Calculated properties

| Compound | Space group | Functional | Mean electron mass [m_e] |
|---|---|---|---|
| Na₂TlAgCl₆ | R3 | r²SCAN+rVV10 | 0.64 |
| SrMnSi₂O₆ | C2/c | r²SCAN+U | 0.43 |